First-principles data

Formula & Symmetry & Functional & Result \\
\hline
BaInGeH & P3m1 & r2SCAN+rVV10 & cell volume per atom 23.5 A^3/atom \\
KAs2F7 & Fmm2 & HSE06 & theoretical electronic band gap 5.59 eV \\